DFT results

At the optB88-vdW//rev-vdW-DF2 level, C–H bond scission in adsorbed ethylcyclopentadienyl to give cyclo[C(CH2CH2)CHCHCHCH]* + H* on Mo(110) (remark: not checked against measurements) shows a reaction energy relative to isolated adsorbed species, without coadsorbate interactions of -0.47 eV.
At the ωB97M-V//ωB97X-D3(BJ) level, the gas-phase dissociative electron attachment e⁻ + TiMe4 → TiMe3⁻ + CH3 (remark: not checked against measurements; a ground state's spin is unsure) shows a thermochemical onset at 0 K of 2.08 eV.
At the B2GP-PLYP-D3(BJ)//ωB97X-D3(BJ) level, the gas-phase dissociative ionization e⁻ + NbCl4(NHMe) → NbCl4⁺ + NHMe + 2 e⁻ (remark: not checked against measurements) shows a thermochemical onset at 0 K of 10.43 eV.
At the r2SCAN meta-GGA level, a Ga atom (with a share of the trapped electrons; neighbours O at 1.84, 1.93 and 1.95 Å; nearest metal Zn at 2.40 Å; 3.74 Å from the defect) at an O vacancy holding one H (charge -1; as H on metal; the missing O was bonded to 1 Ga and 3 Zn; nearest metals Ga at 1.7 Å, Zn at 1.8 Å, Zn at 2.1 Å, Ga at 3.7 Å and In at 3.7 Å) in amorphous InGaZnO4 of low density (4.75 g/cm³) (remark: not checked against measurements; a learned potential made the glass; it may ionize in a larger cell; metals trap two of the electrons, and in HSE06 such forms are almost never as stable as charge +1; without the cell's charged background, about 0.2 eV higher per unit of positive charge; with the core hole its sign may differ) shows an initial-state ΔBE(Ga 1s) vs. the Ga mean in the defect-free film of -0.45 eV and an initial-state chemical shift of the Ga 1s XPS binding energy from the same atom's defect-free value of -0.19 eV.
At the transition-state theory on RPBE with r2SCAN+rVV10's prefactor level, a lone Cu adatom on the Zr-alloyed Ru(0001) surface, with Zr in 25% of top-layer sites (remark: not checked against measurements; the added element's arrangement is assumed) shows a jump rate per path along the easiest diffusion direction at 25 °C of 1600 s⁻¹, a jump rate per path along the easiest diffusion direction at 100 °C of 130000 s⁻¹, a jump rate per path along the easiest diffusion direction at 250 °C of 1.8e+07 s⁻¹ and a jump rate per path along the easiest diffusion direction at 400 °C of 2.8e+08 s⁻¹.
At the PW6B95-D3(BJ)//ωB97X-D3(BJ) level, the gas-phase reaction Si(CH3)3(NHSi(CH3)3) + HOSiH2OSiH2OH → Si(CH3)3(OSiH2OSiH2OH) + Si(CH3)3(NH2) (second reactant: a molecular model of a pair of neighbouring silanols; surface modeled: silica) (remark: not checked against measurements) shows a heat of reaction ΔH at 298 K of -58.9 kJ/mol.
According to rev-vdW-DF2, acetic acid adsorbed on bare cubic TaN(100), distorted (coverage 0.65 per nm², intact) (remark: the same calculation in r2SCAN+rVV10 missed its lab check; the thin slab distorts; the surface is metastable, as it has a lower form; at best metastable, as a reacted form is lower in r2SCAN+rVV10) has a ΔE_ads (negative means binding) of -1.68 eV.
At the RPBE on rescaled rev-vdW-DF2 geometries level, one P atom filling a single Ta vacancy 1.2 Å beneath the Si-terminated (10-12) facet of TaSi2 (P relaxes off the site) (remark: the same calculation in rev-vdW-DF2 missed its lab check on pure metals; metastable, as the impurity lies lower away from the site) shows an E_form(P_Ta) with respect to PH3(g) − 3/2 H2(g) and solid Ta of 2.46 eV.
According to HSE06 hybrid DFT, an N vacancy near the heterointerface of Al0.25Ga0.75N grown pseudomorphically on GaN(0001) (3.6 Å into the GaN from interface 2, the N face, (000-1), of GaN against Al0.25Ga0.75N, at a site bonded to 4 Ga) (remark: one site in one model) has a net spin magnetic moment in charge state +3 of 0.00 μ_B and a shortest Ga···Ga separation across the vacancy, charge state +3 of 3.87 Å.
According to HSE06 on r2SCAN+rVV10 geometries, a rutile cell of 8 TiO2 formula units in which 1 Al and 1 P occupy Ti sites (lowest arrangement found, stress-free, space group P1) (remark: not checked against measurements) has a theoretical band-gap energy of 4.0 eV.
According to PBE0-D3(BJ), the gas-phase reaction Ga(NMe2)(OiPr)2 → Ga(OiPr)2 + NMe2 (remark: not checked against measurements) has a bond dissociation enthalpy at 298 K of 287.1 kJ/mol and an entropy change of the reaction at 298 K and 1 bar of 186 J/(mol K).
At the r2SCAN+rVV10 level, SiHMe3 adsorbed on Si(100)-(2×1), with one OH and one H on each dimer, and every OH on the same side of the row (coverage 0.85 per nm², intact) shows an adsorption-induced deformation energy of the surface of 0.03 eV, a distortion energy of the adsorbate, E_dist,ads of 0.01 eV, an adsorbate-surface interaction energy E_int at the adsorbed geometry of -0.41 eV and a nonlocal dispersion component of E_ads of -0.24 eV.
At the ωB97M-V//ωB97X-D3(BJ) level, the gas-phase dissociative electron attachment e⁻ + HfCl3(OiPr) → HfCl3 + OiPr⁻ (remark: not checked against measurements) shows a thermochemical onset at 0 K of 3.74 eV.
According to HSE06 on r2SCAN geometries, a Ga atom (bonded to 4 O at 1.83 to 1.92 Å) in non-crystalline In–Ga–Zn oxide with [In]:[Ga]:[Zn] = 4:1:1 (defect-free, quenched sample 4) (remark: such values missed their lab check; a learned potential made the glass) has a ⁷¹Ga NMR quadrupolar coupling parameter C_Q of 28.3 MHz.
According to DFT (PBEsol), Si on graphene (one adsorbed atom) (remark: the same calculation in r2SCAN+rVV10 missed its lab check on barriers) has an E_d (hopping, easiest direction) of 0.067 eV.
According to HISS, W on Ga's site in wurtzite GaN (space group P63mc) (net spin 1 μB at charge +2 and 2 μB at charge +1) has a generalised configuration coordinate offset ΔQ between the +2 and +1 charge states of 1.34 amu^½ Å and a largest atom displacement on changing charge state, +2/+1 of 0.09 Å.
At the ωB97M-V//ωB97X-D3(BJ) level, the reaction PtCl2(CO)2(g) → PtCl(CO)2(g) + Cl(g) (remark: not checked against measurements) shows a bond strength (BDE, 0 K) of 3.32 eV.
At the ωB97M-V//ωB97X-D3(BJ) level, the gas-phase dissociative electron attachment e⁻ + MgCp(SH) → MgCp + SH⁻ (remark: not checked against measurements) shows a thermochemical onset at 0 K of 1.47 eV.
According to PBE0-D3(BJ)//ωB97X-D3(BJ), the reaction MnOCl2(g) + e⁻ → MnOCl⁺(g, rearranged) + Cl⁻(g) + e⁻ (remark: not checked against measurements; a ground state's spin is unsure) has a thermochemical onset at 0 K of 9.27 eV.
At the HSE06 (partly with r2SCAN force constants) + T-matrix and Boltzmann transport level, the point defect C_{i} in AlN (charge -2, no free-carrier scattering, 1e20 defects/cm³) (remark: the same calculation in r2SCAN missed its lab check on dopants that give free carriers; the defect's scattering is probably a little low; from a small supercell, whose images affect the defect strongly) shows a phonon thermal conductivity normal to the c-axis at 300 K of 144 W m-1 K-1 and a κ_L ∥ c at 300 K of 128 W m-1 K-1.
At the r2SCAN+rVV10 + harmonic transition-state theory on rescaled rev-vdW-DF2 geometries and vibrations level, inward diffusion of B at the Si-terminated CoSi2(111) surface (2.0 B atoms/nm², from its most stable site on the surface to that up to 2.58 Å deep) (remark: not checked against measurements; the thin clean slab is slightly more stable with its upper planes slid) shows a lg(k/s⁻¹) at 200 °C of -6.1, a lg(k/s⁻¹) at 300 °C of -2.8 and a lg(k/s⁻¹) at 400 °C of -0.5.
At the PBEsol + Boltzmann transport with a constant relaxation time level, Heusler Ni2ZrIn (space group Fm-3m, cubic) (r2SCAN structure) (remark: the same calculation in r2SCAN missed its lab check on Hall coefficients for a constant mean free path; the mean Hall coefficient's sign depends on the scattering that is assumed) shows a low-field ordinary Hall constant at 295 K (positive if hole-like) of 0.082 ×10⁻¹⁰ m³/C.
According to ωB97X-D3(BJ), gaseous RhCp(C2H4)2 (name: (cyclopentadienyl)bis(ethylene)rhodium) has a vibrational zero-point energy of 5.315 eV.
According to HSE06 at r2SCAN's lattice, the P_{Si}–P_{Si} complex in β-Si3N4 (space group P6_3/m, hexagonal) (charge 0, Cs symmetry, local vibrational mode: the 2nd highest of 4, mostly of atoms other than the defect's P, in a phonon gap) (remark: its lab check passed, but had no case like this) has a harmonic vibrational frequency of 843 cm^-1.